DFT results

1. Tm2O2S (01-11)/BaMoO4 (101) interface: r2SCAN+rVV10 with HSE06 band edges (remark: 4f levels left out) valence band offset ΔEv (positive if lower in BaMoO4) 2.97 eV, conduction band offset ΔEc (positive if lower in BaMoO4) 1.58 eV
2. AlP (110)/Nb2O5 (100) interface: r2SCAN+rVV10 with HSE06 band edges valence band offset ΔEv (positive if lower in Nb2O5) 2.30 eV, conduction band offset ΔEc (positive if lower in Nb2O5) 0.46 eV
3. CdZnTe2 (100) [zincblende (110)]/La2Zr2O7 (110) interface: r2SCAN+rVV10 with HSE06 band edges valence band offset ΔEv (positive if lower in La2Zr2O7) 2.43 eV, conduction band offset ΔEc (positive if lower in La2Zr2O7) -1.59 eV
4. P21/m HfSe3(001) on P-1 CaGe2O5(10-1): r2SCAN+rVV10 with HSE06 band edges valence band offset ΔEv (positive if lower in CaGe2O5) 1.03 eV, conduction band offset ΔEc (positive if lower in CaGe2O5) -2.81 eV